Calculated properties

## SrGe₃Si in I4mm
DFT-HSE06 results
average DOS within approximately ±0.2 eV of the Fermi level: 0.304 states/eV per atom

## CdAu₂Sc in Fm-3m, cell parameters taken from CeAu₂Cd
HSE12s results
average DOS within approximately ±0.2 eV of the Fermi level: 0.494 states/eV per atom
⟨vF⟩: 7.992 10⁵ m/s

## Zn₂ZrSc in P4/mmm
DFT-HSE06 results
average DOS within approximately ±0.2 eV of the Fermi level: 0.550 states/eV per atom
⟨vF⟩: 3.737 10⁵ m/s
modulus of rigidity (Hill average): 49.95 GPa
modulus of elasticity (Hill average): 127.1 GPa
elastic constant C11: 125.2 GPa
elastic constant C12: 79.81 GPa

## CrReB₂ in Amm2
DFT-HSE06 results
average DOS within approximately ±0.2 eV of the Fermi level: 0.424 states/eV per atom
⟨vF⟩: 5.648 10⁵ m/s
modulus of rigidity (Hill average): 198.8 GPa
modulus of elasticity (Hill average): 504.0 GPa
Poisson's ratio (Voigt–Reuss–Hill average): 0.268
aggregate compressional wave velocity VP: 7.231 km s⁻¹

## AlYLaMg in F-43m
LAK results
average DOS within approximately ±0.2 eV of the Fermi level: 0.551 states/eV per atom
⟨vF⟩: 3.618 10⁵ m/s

## AgAl in P213
OFR2 results
average DOS within approximately ±0.2 eV of the Fermi level: 0.212 states/eV per atom

## H-phase AlTi₂C
HISS+SOC results
average DOS within approximately ±0.2 eV of the Fermi level: 0.230 states/eV per atom

## MoTiGe₂Si₂ in Amm2
r2SCAN+SOC results
average DOS within approximately ±0.2 eV of the Fermi level: 0.391 states/eV per atom

## MgLi in P-6m2
DFT-PBEsol results
average DOS within approximately ±0.2 eV of the Fermi level: 0.480 states/eV per atom
unscreened plasma energy averaged over polarisation directions: 6.997 eV
free-carrier plasma energy in the ab plane: 7.410 eV
unscreened plasma frequency along c: 6.087 eV
ρ0λ averaged over transport directions: 9.342 10⁻¹⁶ Ω m²
resistivity–mean free path product in the basal plane: 8.317 10⁻¹⁶ Ω m²

## YAu2Al3 in P6/mmm
HSEsol results
average DOS within approximately ±0.2 eV of the Fermi level: 0.226 states/eV per atom

## CuCr₅ in Cmmm
r2SCAN+rVV10 results
average DOS within approximately ±0.2 eV of the Fermi level: 0.849 states/eV per atom

## Nb₂Ti₂C₃ in I4/mmm
DFT-PBEsol results
average DOS within approximately ±0.2 eV of the Fermi level: 0.581 states/eV per atom
modulus of rigidity (Hill average): 137.7 GPa
modulus of elasticity (Hill average): 347.5 GPa
elastic constant C11: 513.6 GPa
elastic constant C12: 143.9 GPa
elastic constant C13: 118.0 GPa